Calculated properties

HSE predicts that a (100)-oriented surface of orthorhombic indium(III) sulfide (In2S3) (Imm2) (t_film = 11.8 Å) has an electron affinity χ of 4.33 eV.
SevenNet-l3i5 (machine-learned potential) predicts that the Se_F defect (site 2 of 3) in orthorhombic Ba2F5 (Ibam) (1 out of 20) has a substitution energy E_sub of -3.18 eV.
r²SCAN predicts that the neutral V_Ti defect (site 3 of 4) in rhombohedral Al2WTi4C3 (R3m) (40-atom supercell) has a DOS near EF (about ±0.4 eV) of 0.453 states/eV per atom.
r2SCAN+D3(BJ)-ATM predicts that a nanosheet of tetragonal OsO2Cl2 (I4/mmm) (thickness of 3 layers) (remark: doubtful) has a magnetic moment per atom of 0.23 μ_B/atom.